Formula & Symmetry & Functional & Remark & Result \\
\hline
Al3SbSe4 & #12 & r2SCAN+rVV10 & the crystal is unstable & energy to release solid Se 1.10 eV per Se atom \\
Ag3VO4 & #160 & r2SCAN & - & magnetic moment 0.00 μB/atom \\